Calculated properties

Crystal & System & Method & Remark & Result \\
\hline
the aqueous cleavage of the Al-O bond of Al(OH)2(H2O)-OAl(OH)2(H2O) (a cluster model of Al2O3) by H2PO4⁻ & 3 further explicit waters, etchant at 1 mol/L, a path on which the metal first binds the new group & LC-ωPBE-D3(BJ)/SMD//B3LYP-D4 & this method missed its lab check; the metal has fewer neighbors than in many solids, so may react far more easily than its film; the metal may hold too few waters; ωB97M-V's barriers on metals are below measured ones; forms with a further bridge, which can be much lower, were left out & free energy of activation ΔG_act (25 °C, max. rise from reactants or any prior minimum) 40.7 kJ/mol; base-10 logarithm of the per-bond Eyring rate in s⁻¹ at 25 °C and an etchant concentration of 1 mol L⁻¹ 5.7 \\
the aqueous cleavage of the Si-N bond of SiH3-NHSiH3 (a cluster model of hydrogen-rich nitride or polysilazane) by HF2⁻ & 3 further explicit waters, etchant at 1 mol/L, associative path & DLPNO-CCSD(T)/CBS//B3LYP-D4 plus ωB97M-V/SMD solvation & this method missed its lab check; ωB97M-V's Si-N barriers are far below those from measured etch rates & free energy of activation ΔG_act (25 °C, max. rise from reactants or any prior minimum) 50.0 kJ/mol; base-10 logarithm of the per-bond Eyring rate in s⁻¹ at 25 °C and an etchant concentration of 1 mol L⁻¹ 4.0 \\
Si-Si bond cleavage by aqueous HF in the Si(GeH3)(SiH3)(OH)-SiH3 cluster model of SiGe & associative pathway, 3 additional explicit waters, etchant concentration 1 mol/L & ωB97M-V/SMD//B3LYP-D4 & this method missed its lab check & free energy of activation ΔG_act (25 °C, max. rise from reactants or any prior minimum) 90.4 kJ/mol; base-10 logarithm of the per-bond Eyring rate in s⁻¹ at 25 °C and an etchant concentration of 1 mol L⁻¹ -3.0; log k_2 (Eyring, per bond, k_2 in M⁻¹ s⁻¹, 25 °C, infinite dilution) -3.0 \\
Si–O bond cleavage in Si(OH)2F-OSi(OH)3 (a cluster model of SiO2) by OH⁻ in aqueous solution & associative pathway, 6 additional explicit waters, etchant concentration 1 mol/L & ωB97M-V/C-PCM//B3LYP-D4 & this method missed its lab check & free energy of activation ΔG_act (25 °C, max. rise from reactants or any prior minimum) 46.1 kJ/mol; base-10 logarithm of the per-bond Eyring rate in s⁻¹ at 25 °C and an etchant concentration of 1 mol L⁻¹ 4.7 \\
aqueous cleavage of the Ge-N bond of Ge(OH)3-NHGeH3 (a cluster model of germanium oxynitride) by HF2⁻ & associative pathway, 3 additional explicit waters, etchant concentration 1 mol/L & ωB97M-V/SMD//B3LYP-D4 & this method missed its lab check & free energy of activation ΔG_act (25 °C, max. rise from reactants or any prior minimum) 31.8 kJ/mol; base-10 logarithm of the per-bond Eyring rate in s⁻¹ at 25 °C and an etchant concentration of 1 mol L⁻¹ 7.2 \\
attack by H2O2, with retention of its O–O bond, that ruptures the Ge–O bond of a Ge(OH)2F-OGe(OH)3 cluster representing GeO2 in aqueous medium & associative pathway, 3 additional explicit waters, etchant concentration 1 mol/L & ωB97M-V/SMD//B3LYP-D4 & this method missed its lab check & free energy of activation ΔG_act (25 °C, max. rise from reactants or any prior minimum) 37.1 kJ/mol; base-10 logarithm of the per-bond Eyring rate in s⁻¹ at 25 °C and an etchant concentration of 1 mol L⁻¹ 6.3; log k_2 (Eyring, per bond, k_2 in M⁻¹ s⁻¹, 25 °C, infinite dilution) 6.3 \\
aqueous cleavage of the B-O bond of B(OH)2-OPO(OH)2 (a cluster model of borophosphosilicate glass) by HF & associative pathway, 3 additional explicit waters, etchant concentration 1 mol/L & ωB97M-V/C-PCM//B3LYP-D4 & this method missed its lab check & free energy of activation ΔG_act (25 °C, max. rise from reactants or any prior minimum) 38.9 kJ/mol; base-10 logarithm of the per-bond Eyring rate in s⁻¹ at 25 °C and an etchant concentration of 1 mol L⁻¹ 6.0 \\
wet-etch step in which HCl in water breaks the Si-O bond of the SiO2 cluster model Si(OSiH3)2F-OSiH3 & microsolvated by 3 additional H2O, c(preassociated etchant) = 1 mol/L, associative path & ωB97M-V/SMD//B3LYP-D4 & this method missed its lab check & free energy of activation ΔG_act (25 °C, max. rise from reactants or any prior minimum) 87.9 kJ/mol; log₁₀(k_TST/s⁻¹) per bond (25 °C, [preassociated etchant] = 1 M) -2.6 \\
the aqueous cleavage of the Si-Si bond of Si(SiH3)2F-SiH3 (a cluster model of silicon) by HF & 3 further explicit waters, etchant at 1 mol/L, associative path & DLPNO-CCSD(T)/CBS//B3LYP-D4 plus ωB97M-V/SMD solvation & this method missed its lab check; the vibrations don't confirm a saddle & free energy of activation ΔG_act (25 °C, max. rise from reactants or any prior minimum) 105.0 kJ/mol; base-10 logarithm of the per-bond Eyring rate in s⁻¹ at 25 °C and an etchant concentration of 1 mol L⁻¹ -5.6 \\
the aqueous cleavage of the Si-O bond of Si(OH)-O at a corner of the prism Si6O9, on the edge between its two triangles, whose other corners bear H (a cluster model of SiO2) by acid hydrolysis with H3O⁺ & 3 further explicit waters, etchant at 1 mol/L, an alternative to the lowest path found, associative path & r2SCAN-D4/SMD//B3LYP-D4 & this method missed its lab check; probably too high, as the hydronium must stay beside the bond & free energy of activation ΔG_act (25 °C, max. rise from reactants or any prior minimum) 102.7 kJ/mol \\
reaction of aqueous HCl with SiH(SiH3)2-H (a cluster model of silicon) that breaks the Si-H bond & extra explicit H2O: 3, etchant: 1 mol/L, preassociated, pathway: direct, no adduct & ωB97M-V/C-PCM//B3LYP-D4 & this method missed its lab check & free energy of activation ΔG_act (25 °C, max. rise from reactants or any prior minimum) 107.8 kJ/mol; log₁₀(k_TST/s⁻¹) per bond (25 °C, [preassociated etchant] = 1 M) -6.1 \\
aqueous cleavage of the Si-O bond of SiF2-O in the ring SiF2O(SiH2O)4 (a cluster model of SiO2) by acid hydrolysis with H3O⁺ & associative pathway, 3 additional explicit waters, etchant concentration 1 mol/L & PBE0-D3(BJ)/SMD//B3LYP-D4 & this method missed its lab check; probably too high, as the hydronium must stay beside the bond & free energy of activation ΔG_act (25 °C, max. rise from reactants or any prior minimum) 76.6 kJ/mol; base-10 logarithm of the per-bond Eyring rate in s⁻¹ at 25 °C and an etchant concentration of 1 mol L⁻¹ -0.6 \\
wet-etch step in which aqueous NH2OH, reacting through its O, breaks the Zr-O bond of Zr(OH)3-OZr(OH)3 (cluster model for ZrO2) & explicit solvation by 3 extra waters, 1 molar etchant, direct channel, not via an adduct & PBE0-D3(BJ)/SMD//B3LYP-D4 & this method missed its lab check; the metal has fewer neighbors than in many solids, so may react far more easily than its film; the metal may hold too few waters; ωB97M-V's barriers on metals are below measured ones; forms with a further bridge, which can be much lower, were left out & free energy of activation ΔG_act (25 °C, max. rise from reactants or any prior minimum) 45.2 kJ/mol; base-10 logarithm of the per-bond Eyring rate in s⁻¹ at 25 °C and an etchant concentration of 1 mol L⁻¹ 4.9 \\
Si–N bond cleavage in Si(NHSiH3)3-NH2 (a silicon nitride cluster model) by OH⁻ with N(CH3)4⁺ in aqueous solution & microsolvated by 3 additional H2O, c(preassociated etchant) = 1 mol/L, associative path & ωB97M-V/C-PCM//B3LYP-D4 & this method missed its lab check; ωB97M-V's Si-N barriers are far below those from measured etch rates & free energy of activation ΔG_act (25 °C, max. rise from reactants or any prior minimum) 53.0 kJ/mol; log₁₀(k_TST/s⁻¹) per bond (25 °C, [preassociated etchant] = 1 M) 3.5 \\
the aqueous cleavage of the Sn-O bond of Sn(OH)3-OZn(OH)(H2O)2 (a cluster model of an oxide of In, Ga, Zn or Sn, such as IGZO or ITO) by HCl & 3 further explicit waters, etchant at 1 mol/L, its parts already together, an alternative to the lowest path found, a path on which the metal first binds the new group & LC-ωPBE-D3(BJ)/SMD//B3LYP-D4 & this method missed its lab check; the metal has fewer neighbors than in many solids, so may react far more easily than its film; the metal may hold too few waters; ωB97M-V's barriers on metals are below measured ones; forms with a further bridge, which can be much lower, were left out & free energy of activation ΔG_act (25 °C, max. rise from reactants or any prior minimum) 56.2 kJ/mol \\
aqueous oxidation of the Si-Si bond of SiF-Si at a corner of a ten-atom cage cut from silicon and capped with H, as on a (111) face (a cluster model of silicon) by HO2⁻ & 3 additional explicit waters, etchant concentration 1 mol L⁻¹, via a stepwise oxidation mechanism, not the lowest route located & ωB97M-V/C-PCM//B3LYP-D4 & this method missed its lab check & free energy of activation ΔG_act (25 °C, max. rise from reactants or any prior minimum) 71.8 kJ/mol \\
wet chemical oxidation of the Si-Si bond of Si(OH)3-SiH3 (Si cluster model) with aqueous H2O2 & oxidation via a stepwise pathway, no additional explicit solvent water, etchant at 1 M & PBE0-D3(BJ)/SMD//B3LYP-D4 & this method missed its lab check & free energy of activation ΔG_act (25 °C, max. rise from reactants or any prior minimum) 121.3 kJ/mol; base-10 logarithm of the per-bond Eyring rate in s⁻¹ at 25 °C and an etchant concentration of 1 mol L⁻¹ -8.5 \\
aqueous reaction Si(NH2)2(OH)-NH2 + HF2⁻ (Si–N scission, SiN_x cluster model) & associative pathway, 3 additional explicit waters, etchant concentration 1 mol/L & r2SCAN-D4/SMD//B3LYP-D4 & this method missed its lab check; ωB97M-V's Si-N barriers are far below those from measured etch rates & free energy of activation ΔG_act (25 °C, max. rise from reactants or any prior minimum) 28.9 kJ/mol; base-10 logarithm of the per-bond Eyring rate in s⁻¹ at 25 °C and an etchant concentration of 1 mol L⁻¹ 7.7 \\
reaction SiH3-OH + F⁻ (Si–O cleavage, aq) & associative pathway, 3 additional explicit waters, etchant concentration 1 mol/L & LC-ωPBE-D3(BJ)/SMD//B3LYP-D4 & this method missed its lab check; rough, as its top isn't a saddle & free energy of activation ΔG_act (25 °C, max. rise from reactants or any prior minimum) 86.7 kJ/mol; base-10 logarithm of the per-bond Eyring rate in s⁻¹ at 25 °C and an etchant concentration of 1 mol L⁻¹ -2.4 \\
Si–C bond cleavage in the SiC or SiCO cluster model Si(OH)3-CH2Si(OH)3 by OH⁻ in aqueous solution & associative pathway, 3 additional explicit waters, etchant concentration 1 mol/L & LC-ωPBE-D3(BJ)/SMD//B3LYP-D4 & this method missed its lab check & free energy of activation ΔG_act (25 °C, max. rise from reactants or any prior minimum) 111.2 kJ/mol; base-10 logarithm of the per-bond Eyring rate in s⁻¹ at 25 °C and an etchant concentration of 1 mol L⁻¹ -6.7 \\
the aqueous cleavage of the Si-Si bond of Si(SiH3)(NH2)(OH)-SiH3 (a cluster model of silicon with nitrogen) by OH⁻ & 3 further explicit waters, etchant at 1 mol/L, associative path & LC-ωPBE-D3(BJ)/SMD//B3LYP-D4 & this method missed its lab check & free energy of activation ΔG_act (25 °C, max. rise from reactants or any prior minimum) 50.6 kJ/mol; base-10 logarithm of the per-bond Eyring rate in s⁻¹ at 25 °C and an etchant concentration of 1 mol L⁻¹ 3.9 \\
aqueous cleavage of the Si-Si bond of Si(OSiH3)(SiH3)(OH)-SiH3 (a cluster model of silicon with oxygen) by HF2⁻ & associative pathway, 3 additional explicit waters, etchant concentration 1 mol/L & LC-ωPBE-D3(BJ)/SMD//B3LYP-D4 & this method missed its lab check & free energy of activation ΔG_act (25 °C, max. rise from reactants or any prior minimum) 71.7 kJ/mol; base-10 logarithm of the per-bond Eyring rate in s⁻¹ at 25 °C and an etchant concentration of 1 mol L⁻¹ 0.2 \\
the aqueous cleavage of the Si-O bond of Si(CH3)3-OSi(OH)3 (a cluster model of a silylated oxide or low-k film) by water (helped by F⁻) & 3 further explicit waters, etchant at 1 mol/L, direct path with no adduct & r2SCAN-D4/SMD//B3LYP-D4 & this method missed its lab check & free energy of activation ΔG_act (25 °C, max. rise from reactants or any prior minimum) 109.4 kJ/mol; base-10 logarithm of the per-bond Eyring rate in s⁻¹ at 25 °C and an etchant concentration of 1 mol L⁻¹ -6.4 \\
aqueous oxidation of the Si-Si bond of SiF-Si at a corner of a ten-atom cage cut from silicon and capped with H, as on a (111) face (a cluster model of silicon) by peracetic acid & 3 extra explicit H2O, [etchant] = 1 M, multistep oxidation pathway & ωB97M-V/SMD//B3LYP-D4 & this method missed its lab check & free energy of activation ΔG_act (25 °C, max. rise from reactants or any prior minimum) 85.5 kJ/mol; base-10 logarithm of the per-bond Eyring rate in s⁻¹ at 25 °C and an etchant concentration of 1 mol L⁻¹ -2.2; log k_2 (Eyring, per bond, k_2 in M⁻¹ s⁻¹, 25 °C, infinite dilution) -2.2 \\